crystal  system  theory  remark  G(INT2, adduct) − G(separated reactants) at 25 °C [kJ/mol]
hydrolytic cleavage of the silicon–oxygen bond of the SiO2 model compound Si(OSiH3)2(OH)-OSiH3 by H3O⁺ in aqueous acid  1 M etchant, 3 more waters treated explicitly, associative channel  r2SCAN-D4/SMD//B3LYP-D4  this method missed its lab check; a structure keeps a stray imaginary mode; probably too high, as the hydronium must stay beside the bond  82.4